Calculated properties

We ran rVV10 on C22H12Te4 (P-1, #2) and found that its incompressibility is 13 GPa.